Calculated properties

Crystal	Symmetry	System	Functional	Remark	Result
orthorhombic ZrSnS3Se	Pmn21, orthorhombic	atomically thin sheet, 2 layers	r²SCAN+D3(BJ)-ATM	doubtful	electron affinity (EA) 6.17 eV
monoclinic ZrSnS2Te2	Pm, monoclinic	atomically thin sheet, 3 layers	SOGGA	doubtful	E_vac − EF 5.46 eV
tetragonal Cu8O7	I-4m2, tetragonal	-	HSE06	-	density of states N(E) averaged over approximately EF ± 0.4 eV 0.104 states/eV per atom; spin polarisation of the electronic states near the Fermi level -97.99 %; largest atomic spin magnetic moment 0.718 μB
orthorhombic Y3Sc2InN6	Cmmm, orthorhombic	(010)-oriented surface, 14.2 Å film	GAM	-	electron affinity (EA) 3.10 eV
tetragonal Ca2Pd3	P4/mbm, tetragonal	(100)-oriented surface, 10.5 Å film	PBEsol	-	density of states N(E) averaged over approximately EF ± 0.2 eV 0.369 states/eV per atom
SrVCoP2	I-4m2	-	vdW-DF-cx	-	net magnetic moment μ 0.09 Bohr magnetons per atom
hexagonal ScPdSn	P-62c, hexagonal	neutral Pd monovacancy (10-fold site), 36-atom cell	r²SCAN	-	mean radial displacement of the defect's first coordination shell (positive outward) -0.003 Å; maximum displacement of a host atom from its unrelaxed position 0.212 Å
Rh2Pd	P-3m1	Au substituting for Pd, 1 in 9	r²SCAN+SOC	-	substitutional energy 0.12 eV
tetragonal Ta3Mo2Rh	P4/mmm, tetragonal	(101)-oriented surface, 9.1 Å film	MGGAC	-	E_vac − EF 3.64 eV
orthorhombic TaW2Mo	Immm, orthorhombic	(010)-oriented surface, 6.7 Å film	r²SCAN	-	surface energy per unit area 3.40 J/m^2
monoclinic strontium tungsten oxide (SrWO4)	C2/c, monoclinic	In substituting for W, 1 in 4	r²SCAN+rVV10	-	total magnetization of the cell 3 μB; largest atomic spin magnetic moment 0.798 μB
Co2PtNiAl2	P4mm	(110) surface, 3.9 Å film	r²SCAN	-	net magnetic moment μ 0.63 Bohr magnetons per atom
CaIn2O4	Cmcm	P substituting for O (next to 2 Ca and 3 In), 1 in 16	r²SCAN+D3(BJ)-ATM	doubtful: it includes the strain energy of another functional's geometry	substitutional energy 6.56 eV
orthorhombic In4GaN5	Imm2, orthorhombic	neutral H in an interstitial position, 30-atom cell, from the pure elements	SevenNet-l3i5 (machine-learned potential)	-	ΔEf 0.03 eV
hexagonal MgNi2Te3	P6322, hexagonal	-	MACE-MPA-0 (machine-learned potential)	-	atomic volume 21.2 A^3/atom
rhombohedral Sr2LuBiO6	R-3, rhombohedral	Sn substituting for Bi, 1 in 4	PBEsol	doubtful	substitutional energy -0.86 eV
Hf6Zr2N	Fm-3m	-	r²SCAN+SOC	-	calculated energy gap 0.00 eV
Co2B	I4/mcm	Si substituting for Co, 25% Si	OFR2	-	density of states N(E) averaged over approximately EF ± 0.4 eV 0.626 states/eV per atom; spin polarisation of the electronic states near the Fermi level -20.19 %; total magnetization of the cell 0.590 μB; largest atomic spin magnetic moment 0.302 μB
orthorhombic Cs2LiPO4	Cmc21, orthorhombic	neutral Cs monovacancy (7-fold site), 32-atom cell	MS-B86bl	-	total magnetization of the cell 0.999 μB; largest atomic spin magnetic moment 0.106 μB
tetragonal SrPdNiSb2	P4/nmm, tetragonal	-	r²SCAN	-	density of states N(E) averaged over approximately EF ± 0.4 eV 0.526 states/eV per atom
tetragonal WPt6Ag	P4/mmm, tetragonal	neutral Pt monovacancy (next to 8 Pt and 4 W), 32-atom cell	MS-B86bl	-	density of states N(E) averaged over approximately EF ± 0.4 eV 0.673 states/eV per atom
trigonal ScMn3Ni8	P3m1, trigonal	Zn substituting for Ni (site 1 of 4), 1 in 24	optPBE-vdW	-	density of states N(E) averaged over approximately EF ± 0.4 eV 0.916 states/eV per atom; spin polarisation of the electronic states near the Fermi level -33.59 %; total magnetization of the cell 41.82 μB; largest atomic spin magnetic moment 3.635 μB
tetragonal CsBaTeF	P4/nmm, tetragonal	-	PBEsol	-	single-crystal elastic constant C44 11.54 GPa; Poisson's ratio (Hill) 0.301; polycrystalline longitudinal sound velocity 2.835 km s⁻¹; isotropic aggregate VS 1.513 km s⁻¹; Debye temperature derived from elastic moduli 157.4 K
Na3Cu3P2Se8	P1	-	PET-OMat-S+D3(BJ) (machine-learned potential)	-	atomic volume 22.7 A^3/atom